When BaSr2H3O3Br3 [R3] is calculated with DFT-HSE06 (remark: doubtful: it includes the strain energy of another functional's geometry), the mixing energy relative to SrHOBr and BaHOBr in the P3m1 structure is -4.295 meV per atom.